Simulation summary

At the HSE06 ΔSCF on r2SCAN geometries level, Br_Te in zinc-blende CdTe (charge +1, atom: Te with 4 Cd at 2.80 to 2.86 Å, 4.6 Å from the defect) (remark: such values missed their lab check, which had only other elements) shows a binding-energy shift of the Te 3d photoemission peak from its position in the defect-free material of 0.31 eV.